Computed values

Task: estimate the r²SCAN+D3(BJ) result for a Zn substitutional on Al in AlAs₄Ga₂In (Amm2) (1 in 4).
Answer: substitution energy 1.11 eV

Task: estimate the PBEsol result for a Cu substitutional on Ni in CeMgNi₄ (F4̄3m) (1 in 32).
Answer: substitution energy 0.35 eV

Task: estimate the PET-MAD-S 1.6+D3(BJ) (machine-learned potential) result for H substituting for C (4-fold site) in Al6C3N2 (R-3m) (1 in 9).
Answer: substitution energy 1.88 eV

Task: estimate the PBEsol result for an In substitutional on Hg in Cu₂HgI₄ (P4̄2m) (1 in 4).
Answer: substitution energy 0.11 eV

Q: What does N12 give for a Nb substitutional on W in O₆WY₂ (P4₂/mnm) (1 in 4) (remark: doubtful: it includes the strain energy of another functional's geometry)?
A: The substitution energy is 0.21 eV.

Q: What does PET-OMat-S (machine-learned potential) give for an Ag substitutional on Au (site 2 of 3) in Au₄CuSi₃Sr₂ (P4̄m2) (1 in 12)?
A: The substitution energy is 0.47 eV.

Q: What does PET-OMAD-S (machine-learned potential) give for a Zr substitutional on Hf in Cu₃HfTi (P4/nmm) (1 in 8)?
A: The substitution energy is 0.02 eV.

Task: estimate the r2SCAN result for a Mg substitutional on Al (site 4 of 4) in Al₄As₄In₃Sb₃ (Cm) (1 in 12).
Answer: substitution energy 0.21 eV